Simulation summary

According to r2SCAN on r2SCAN+rVV10 geometries, a C atom (in C6H5CoO; bonded to O and Co, and to 3 Ru of the surface) of reacted CoCp(CO)2 (split into C6H5CoO (on Ru) and CO (on Ru)) on clean Ru(0001) (coverage 0.99 per nm²) (remark: other products may be lower) has a C Bader charge (ground state) of 0.47 e, a Bader charge on core-ionised C, counting the hole's positive charge of -0.23 e and a number of electrons gained by the adsorbate on core-hole formation from Bader analysis, which overestimates the charge transfer of 1.07. At the r2SCAN on r2SCAN+rVV10 geometries level, a C atom (bonded to H and 2 O, and to Si of the surface) of intact adsorbed HCOOH on bare NiSi(010), in the setting Pnma, whose b is the shortest axis (coverage 0.89 per nm²) (remark: the thin slab distorts; the surface is metastable, as it has a lower form) shows a C Bader charge (ground state) of 0.46 e, a Bader charge on core-ionised C, counting the hole's positive charge of -0.23 e and a number of electrons gained by the adsorbate on core-hole formation from Bader analysis, which overestimates the charge transfer of 0.50. At the r2SCAN on r2SCAN+rVV10 geometries level, a C atom (in C3H5O2; bonded to 2 H and 2 C) of reacted EtCOOH (split into C3H5O2 (on Ti) and H (on Ti)) on bare TiN(100) (coverage 0.86 per nm²) (remark: other products may be lower) shows a C Bader charge (ground state) of 0.08 e. At the r2SCAN on r2SCAN+rVV10 geometries level, a C atom (in CH3O; bonded to 3 H and O) of reacted MeOH (split into CH3O (on Al) and H (on N)) on clean AlN(10-10) (coverage 1.08 per nm²) (remark: other products may be lower) shows a C Bader charge (ground state) of 0.57 e, a Bader charge on core-ionised C, counting the hole's positive charge of -0.55 e and a number of electrons gained by the adsorbate on core-hole formation from Bader analysis, which overestimates the charge transfer of 0.11. At the r2SCAN on r2SCAN+rVV10 geometries level, a C atom (in C9H24HfN3; bonded to 3 H and C; one of 3 alike) of the adsorbed product of the step O-H* + Hf(NEtMe)4 → O-Hf(NEtMe)3* + HNEtMe on hydroxyl-terminated α-Al2O3(0001) at a bridging OH coverage of 15.3 nm⁻² (coverage 0.73 per nm²) (remark: the product may have lower forms) shows a C Bader charge (ground state) of -0.01 e, a Bader charge on core-ionised C, counting the hole's positive charge of -1.08 e, a number of electrons gained by the adsorbate on core-hole formation from Bader analysis, which overestimates the charge transfer of 0.09 and a spread of the C 1s initial-state shifts across like atoms (highest minus lowest) of 0.14 eV. According to r2SCAN on r2SCAN+rVV10 geometries, a C atom (in C2H4O; bonded to 3 H and C) of reacted MeCHO (turned into C2H5O2 (with OH from the slab, on Si)) on (101)-oriented α-cristobalite SiO2 with a single-silanol surface concentration of 4.9 × 10¹⁴ cm⁻² (coverage 0.61 per nm²) (remark: other products may be lower) has a C Bader charge (ground state) of 0.01 e, a Bader charge on core-ionised C, counting the hole's positive charge of -1.10 e and a number of electrons gained by the adsorbate on core-hole formation from Bader analysis, which overestimates the charge transfer of 0.15. According to r2SCAN on r2SCAN+rVV10 geometries, a C atom (in C2HF3O2; bonded to 2 O and C, and to Si of the surface) of reacted CF3COOH (inserted into a surface Si-Si bond) on H-covered Si(100)-p(2×1) with all dimers doubly occupied (one H per dimer Si) (coverage 0.85 per nm²) (remark: other products may be lower) has a C Bader charge (ground state) of 0.59 e, a Bader charge on core-ionised C, counting the hole's positive charge of -0.14 e and a number of electrons gained by the adsorbate on core-hole formation from Bader analysis, which overestimates the charge transfer of 0.34. At the r2SCAN on r2SCAN+rVV10 geometries level, a C atom (bonded to 3 H and C; one of 2 alike) of intact adsorbed iPrOH on amorphous InGaZnO4 surface with OH at an areal density of 6.9 nm⁻² (coverage 0.86 per nm²) (remark: one small patch, and a learned potential made the glass; the surface is metastable, as it has a lower form) shows a C Bader charge (ground state) of 0.02 e, a Bader charge on core-ionised C, counting the hole's positive charge of -1.11 e and a number of electrons gained by the adsorbate on core-hole formation from Bader analysis, which overestimates the charge transfer of 0.10. At the r2SCAN on r2SCAN+rVV10 geometries level, a C atom (in C3H9Si; bonded to 3 H and Si; one of 3 alike) of reacted SiHMe3 (split into C3H9Si (on Ir) and H (on Ir)) on bare Ir(111) (coverage 0.98 per nm²) (remark: other products may be lower) shows a C Bader charge (ground state) of -0.73 e, a Bader charge on core-ionised C, counting the hole's positive charge of -1.40 e, a number of electrons gained by the adsorbate on core-hole formation from Bader analysis, which overestimates the charge transfer of 0.48 and a spread of the C 1s initial-state shifts across like atoms (highest minus lowest) of 0.08 eV. At the r2SCAN on r2SCAN+rVV10 geometries level, a C atom (bonded to O and 2 C, and to O of the surface) of intact adsorbed acetylacetone (enol) on pristine monoclinic HfO2(001) (coverage 0.95 per nm²) (remark: the surface is metastable, as it has a lower form; at best metastable, as a reacted form is lower; a bond of the surface opens) shows a C Bader charge (ground state) of 0.93 e, a Bader charge on core-ionised C, counting the hole's positive charge of -0.16 e and a number of electrons gained by the adsorbate on core-hole formation from Bader analysis, which overestimates the charge transfer of 0.61. At the r2SCAN on r2SCAN+rVV10 geometries level, a C atom (in C5H7O2; bonded to O and 2 C, and to N of the surface; one of 2 alike) of reacted acetylacetone (enol) (split into C5H7O2 (on N and Si) and H (on N)) on adsorbate-free β-Si3N4(0001) (coverage 0.67 per nm²) (remark: the surface is metastable, as it has a lower form; other products may be lower) shows a C Bader charge (ground state) of 0.79 e, a Bader charge on core-ionised C, counting the hole's positive charge of -0.24 e, a number of electrons gained by the adsorbate on core-hole formation from Bader analysis, which overestimates the charge transfer of 0.71 and a spread of the C 1s initial-state shifts across like atoms (highest minus lowest) of 0.09 eV. At the r2SCAN on r2SCAN+rVV10 geometries level, a C atom (in C2H5; bonded to 2 H and C, and to Si of the surface) of reacted AlEt3 (split into C4H10Al (on Ge) and C2H5 (on Si)) on Si0.5Ge0.5(100)-(2×1):H with one H per dimer atom (coverage 0.82 per nm²) (remark: one random arrangement of the alloy; other products may be lower) shows a C Bader charge (ground state) of -0.72 e, a Bader charge on core-ionised C, counting the hole's positive charge of -1.41 e and a number of electrons gained by the adsorbate on core-hole formation from Bader analysis, which overestimates the charge transfer of 0.29. According to r2SCAN on r2SCAN+rVV10 geometries, a C atom (bonded to H and 2 C; one of 5 alike) of intact adsorbed benzaldehyde on Mo(110)-(2×1)-O (θ = 1/2, 3-fold hollow sites) (coverage 0.89 per nm²) has a C Bader charge (ground state) of -0.04 e, a Bader charge on core-ionised C, counting the hole's positive charge of -1.25 e, a number of electrons gained by the adsorbate on core-hole formation from Bader analysis, which overestimates the charge transfer of 0.58 and a spread of the C 1s initial-state shifts across like atoms (highest minus lowest) of 0.17 eV. At the r2SCAN on r2SCAN+rVV10 geometries level, a C atom (bonded to 3 H and C; one of 4 alike) of intact adsorbed Zr(NEtMe)4 on bare CoSi2(111), ending in a Si-Co-Si trilayer (coverage 0.91 per nm²) shows a C Bader charge (ground state) of 0.05 e, a Bader charge on core-ionised C, counting the hole's positive charge of -1.09 e, a number of electrons gained by the adsorbate on core-hole formation from Bader analysis, which overestimates the charge transfer of 0.50 and a spread of the C 1s initial-state shifts across like atoms (highest minus lowest) of 0.15 eV. At the r2SCAN level, N_i in 4H-carborundum (4H polytype, charge -1, atom: C with 1 N at 1.43 Å and 3 Si at 1.84 Å, 1.4 Å from the defect) shows a net Bader charge on C in the ground state of -1.65 e and a change in C Bader charge relative to the perfect crystal of 1.08 e. At the r2SCAN on r2SCAN+rVV10 geometries level, a C atom (bonded to 3 H and C) of gaseous trimethoxy(propyl)silane (Si(nPr)(OMe)3) (isolated molecule) shows a C Bader charge (ground state) of 0.11 e and a Bader charge on core-ionised C, counting the hole's positive charge of -1.09 e.